With DFT-r2SCAN, we obtain for B2S2Se (110) in #109 (top layer BS, then Se) a tensile surface stress averaged over directions of -0.9 N/m.